Calculated properties

## LiCa2NSe (space group P4/mmm, No. 123)
AFQMC results
energy of cohesion: 3.901 eV per atom

## SrAgO2 (space group P4/mmm), -0.8% uniaxial strain along [001]
r2SCAN meta-GGA results
avg. transverse strain εT: 0.060 %

## Sr6Te2S3Se (space group C2, No. 5)
r2SCAN+D3(BJ)-ATM results
remark: doubtful
electron band mass: 0.40 m0

## Rb2N3I (space group P4/mbm)
HSE06 hybrid DFT results
V/N: 27.4 A^3/atom

## Co4N (space group Pm-3m), +3% biaxial strain in the (111) plane
AM05 results
magnetization M: 1.25 Bohr magnetons per atom

## Ti-Nb-V-Bi compound TiNbVBi (space group I4/mmm, No. 139), +0.5% biaxial strain in the (100) plane
optB88-vdW results
mean density of states in a window of roughly ±0.2 eV centred on EF: 0.827 states/eV per atom

## In3AlP4 (space group Amm2)
r2SCAN meta-GGA results
lowest ω_opt(Γ) (< 0 if imaginary): 56.78 1/cm
direction-averaged lattice contribution to the thermal conductivity at 300 K: 31.59 W/(m K)
mean κ_lat of the monoisotopic crystal at T = 300 K: 31.74 W/(m K)

## Rb2SCl6 (space group Fm-3m)
r2SCAN meta-GGA results
V/N: 27.4 A^3/atom

## LaZnAs (lanthanum zinc arsenide) (space group P3m1, No. 156)
DFT (PBEsol) results
V/N: 22.0 A^3/atom

## Re-Rh compound ReRh2 (space group Cmcm, No. 63)
HSE06 hybrid DFT results
remark: without LO-TO splitting
highest optical phonon frequency at Γ: 266 1/cm

## MgZn2In2O6 (space group R3m)
DFT (PBEsol) results
remark: doubtful
static dielectric constant: 13.4

## Hf-V-Ga compound HfV2Ga4 (space group I4/mmm, No. 139)
DFT (PBEsol) results
remark: doubtful
electrical resistivity at 300 K: 40.5 μΩ-cm